First-principles data

We ran PET-MAD-S 1.6 (machine-learned potential) on a two-dimensional (2D) nanosheet of PSe2Ti2 [R-3m] (1 layer) (remark: doubtful: it includes the strain energy of another functional's geometry) and found that its heat of formation is -1.3 eV per atom.
When CNNbZr [P3m1] is calculated with r²SCAN, the heat of formation is -1.1 eV per atom.